According to HSE06 hybrid DFT, K3SbS4 (potassium tetrathioantimonate) (I-43m) has a calculated smallest direct gap of 3.497 eV.
At the PET-OMAD-S (machine-learned potential) level, TiZr2TaSi4 (Pmmm) (remark: without LO-TO splitting) shows a highest zone-center phonon frequency of 369 cm⁻¹.
According to PBEsol+D3, Rb4KNaAu2O2 (P4/mmm) (-3% biaxial strain in the (001) plane) (remark: doubtful: the gap is so narrow that the bands may be crossed or inverted) has a calculated band gap of 0.03 eV.
According to GGA-PBEsol, LiSbF6 (lithium hexafluoroantimonate(V)) (R-3) has a volume of 13.2 Å³ per atom.
According to r2SCAN meta-GGA, MgInAlO4 (R3m) (remark: without LO-TO splitting) has a highest zone-center phonon frequency of 724 cm⁻¹.
According to optB88-vdW, ZrPtSiP (P4/nmm) has a density of states within about 0.2 eV of the Fermi level of 0.429 states/eV per atom.
At the GW (G0W0@PBE) level, 3C-SiC (F-43m) (at 12 GPa) shows a calculated smallest direct gap of 5.701 eV. As measured, SiC (cubic, F-43m) at ambient pressure has a smallest direct gap of 6.0 eV (300 K).
According to AM05, Pb2TiHfO6 (P4/mmm) (remark: doubtful: it includes the strain energy of another functional's geometry) has a formation energy of -2.45 eV per atom.
According to r2SCAN meta-GGA, Li2TaPO6 (R-3) has a calculated band gap of 4.18 eV.
According to GW (G0W0@PBE), AlBNP (P3m1) (+1% biaxial strain in the (0001) plane) has a calculated smallest direct gap of 2.217 eV.
According to SevenNet-0 (machine-learned potential), Si3Sb4 (Fd-3m) has a lowest optical phonon at the zone centre (negative if imaginary) of -91.50 cm⁻¹.
At the HSE06@PBE level, Mo2S3Te (Pmn21) shows a calculated smallest direct gap of 1.076 eV.
At the rSCAN level, MgCd3Cu2O6 (P3m1) shows a density of states within about 0.4 eV of the Fermi level of 0.278 states/eV per atom.
At the GGA-PBEsol level, SrAl2HfO6 (R32) (at 4.5 GPa) shows a volume of 9.9 Å³ per atom.
At the GLLB-SC level, HfTiZr2O8 (I-42m) shows a calculated band gap of 5.74 eV.
At the GGA-PBEsol level, CsPbI2Br (P4/mmm) (at 1 GPa) (remark: without LO-TO splitting) shows a highest zone-center phonon frequency of 122 cm⁻¹.